Simulation summary

When Ca2Y2Pt3 (R-3m) is calculated with r²SCAN, the Ca-site Vzz is -1.90 ×10²¹ V/m², the asymmetry parameter of the electric field gradient at Ca is 0.00, the Ca NQCC (absolute value) is 1.87 MHz, the maximum calcium nuclear quadrupole resonance (NQR) frequency is 0.401 MHz, the Y-site Vzz is 5.65 ×10²¹ V/m² and the asymmetry parameter of the electric field gradient at Y is 0.00.